Computed values

Ba2ZnS3 (space group Pnma) | r2SCAN | electronic permittivity by r2SCAN 4.96
Ca<sub>4</sub>OF<sub>6</sub> (space group No. 137) | r2SCAN | electronic permittivity by r2SCAN 2.33
ordered ZnSe<sub>0.25</sub>S<sub>0.75</sub> (space group No. 215) | r2SCAN | electronic permittivity by r2SCAN 5.66
lithium disilicate (Li<sub>2</sub>Si<sub>2</sub>O<sub>5</sub>) (space group No. 37) | r2SCAN | electronic permittivity by r2SCAN 2.41
DyKTe2 (space group R-3m, No. 166) | r2SCAN | electronic permittivity by r2SCAN 5.92
Sn3WO6 (space group P1) | r2SCAN | electronic permittivity by r2SCAN 3.90
Sc<sub>4</sub>In<sub>2</sub>O<sub>9</sub> (space group No. 165) | r2SCAN | electronic permittivity by r2SCAN 4.33
PZT 40/60 (Pb<sub>5</sub>Zr<sub>2</sub>Ti<sub>3</sub>O<sub>15</sub>) (space group No. 25) | r2SCAN | electronic permittivity by r2SCAN 5.81
BaSiN<sub>2</sub> (space group No. 64) | r2SCAN | electronic permittivity by r2SCAN 4.90
ordered Sn<sub>0.75</sub>Ge<sub>0.25</sub>O<sub>2</sub> (space group No. 154) | r2SCAN | electronic permittivity by r2SCAN 3.37
NaNbO<sub>2</sub> (space group No. 194) | r2SCAN | electronic permittivity by r2SCAN 7.73
SrCu<sub>2</sub>GeSe<sub>4</sub> (space group No. 40) | r2SCAN | electronic permittivity by r2SCAN 8.22
Cs(H<sub>2</sub>SeO<sub>3</sub>)(HSeO<sub>3</sub>) (space group No. 1) | r2SCAN | electronic permittivity by r2SCAN 2.95
ordered Ga<sub>0.5</sub>Al<sub>0.5</sub>Sb (space group No. 115) | r2SCAN | electronic permittivity by r2SCAN 12.37
alpha-zinc pyrovanadate | r2SCAN | electronic permittivity by r2SCAN 4.21
LaV<sub>3</sub>O<sub>9</sub> (space group No. 11) | r2SCAN | electronic permittivity by r2SCAN 4.34
HgSnS<sub>3</sub> (space group No. 20) | r2SCAN | electronic permittivity by r2SCAN 6.11
CuZn<sub>3</sub>InS<sub>5</sub> (space group No. 1) | r2SCAN | electronic permittivity by r2SCAN 6.23
MgPtF<sub>6</sub> (space group No. 148) | r2SCAN | electronic permittivity by r2SCAN 2.56
Y<sub>2</sub>ZrO<sub>5</sub> (space group No. 63) | r2SCAN | electronic permittivity by r2SCAN 3.64
Al<sub>2</sub>SeS<sub>2</sub> (space group No. 109) | r2SCAN | electronic permittivity by r2SCAN 4.41
Sr<sub>7</sub>Sn(BO<sub>3</sub>)<sub>6</sub> (space group No. 148) | r2SCAN | electronic permittivity by r2SCAN 2.97
Ga4GeSb2Te (space group I-42m) | r2SCAN | electronic permittivity by r2SCAN 14.84
Ca3MoO6 (space group R-3) | r2SCAN | electronic permittivity by r2SCAN 4.00
Al<sub>5</sub>Sb<sub>3</sub>Te<sub>3</sub> (space group No. 25) | r2SCAN | electronic permittivity by r2SCAN 8.43
CuAlTeS (space group No. 9) | r2SCAN | electronic permittivity by r2SCAN 7.43
sulvanite-type copper vanadium telluride | r2SCAN | electronic permittivity by r2SCAN 10.06
BiBO3 (space group P21/c) | r2SCAN | electronic permittivity by r2SCAN 4.20
Rb<sub>2</sub>Zn<sub>3</sub>S<sub>4</sub> (space group No. 72) | r2SCAN | electronic permittivity by r2SCAN 4.20
ZnAlPS (space group No. 160) | r2SCAN | electronic permittivity by r2SCAN 6.34
tantalum(V) nitride (Ta<sub>3</sub>N<sub>5</sub>) (space group No. 63) | r2SCAN | electronic permittivity by r2SCAN 9.41
LuYO<sub>2</sub>(O<sub>2</sub>) (space group No. 8) | r2SCAN | electronic permittivity by r2SCAN 3.92